Calculated properties

1. HfO<sub>2</sub>/SiO<sub>2</sub> (both amorphous) between (001)-oriented TiN electrodes with O added at an areal density of 1.7 nm⁻², model's only Hf atom bonded to five O in the amorphous HfO2 in a stack: PBEsol on r2SCAN geometries (remark: atoms' shifts narrowly missed their lab check; one small model of the interface; the shift's zero is unsure by a few tenths of an eV; the frozen core made Hf's shifts 21% too large in test molecules) initial-state Hf 4f binding-energy shift (relative to the mean line 3 to 5.5 Å from the metal in the amorphous HfO2) 0.25 eV
2. HfO<sub>2</sub> layer on the (110) surface of GaAs, model's only Hf atom bonded to eight O in the amorphous HfO2 in a stack: PBEsol on HSE06 geometries (remark: atoms' shifts narrowly missed their lab check; one small model of the interface; the frozen core made Hf's shifts 21% too large in test molecules) Hf 4f binding energy shift in the initial-state approximation, relative to the average binding energy in the interior of the amorphous HfO<sub>2</sub> 0.25 eV
3. amorphous HfO2 between W(110) electrodes, model's only Hf atom bonded to six O and one W in the amorphous HfO2 in a stack: PBEsol on r2SCAN geometries (remark: atoms' shifts narrowly missed their lab check; one small model of the interface; the stack has a lower, rebuilt form; the shift's zero is unsure by a few tenths of an eV; the frozen core made Hf's shifts 21% too large in test molecules) initial-state Hf 4f binding-energy shift (relative to the mean line 3 to 5.5 Å from the metal in the amorphous HfO2) -0.61 eV
4. monoclinic HfO2(010) between Mo(110) electrodes, model's only Hf atom bonded to six O and one Mo in the monoclinic HfO2(010) in a stack: PBEsol on r2SCAN geometries (remark: atoms' shifts narrowly missed their lab check; one small model of the interface; the shift's zero is unsure by a few tenths of an eV; the frozen core made Hf's shifts 21% too large in test molecules) initial-state Hf 4f binding-energy shift (relative to the mean line 3 to 5.5 Å from the metal in the monoclinic HfO2(010)) -0.46 eV
5. monoclinic-phase (001) HfO<sub>2</sub> on top of a-SiO<sub>2</sub>, model's only Hf atom bonded to five O in the monoclinic HfO2 in a stack: PBEsol on HSE06 geometries (remark: atoms' shifts narrowly missed their lab check; one small model of the interface; the frozen core made Hf's shifts 21% too large in test molecules) initial-state Hf 4f binding-energy shift (relative to the mean line inside the monoclinic HfO2) -0.17 eV